DFT results

Crystal  Symmetry  observed  Method  Remark  Result
Th3P4-type Hf3N4  -  band gap 1.8 eV (cubic (c-Hf3N4))  HSE06 hybrid DFT  -  computed smallest direct gap 1.961 eV
In7SnPb  #149  -  DFT (PBEsol)  -  density of states within about 0.4 eV of the Fermi level 0.449 states/eV per atom; highest zone-centre vibration of the computed cell 105.1 cm⁻¹; energy of mixing from In7Sn2 and In7Pb2 in the P-31m structure 1.154 meV/atom
YInCO  P63mc  -  DFT (PBEsol)  -  mean electron effective mass 0.27 electron masses
IrBiP  #14  -  r2SCAN meta-GGA  doubtful: the gap is so narrow that the bands may be inverted  hole mass (harmonic mean over directions) 0.379 m_e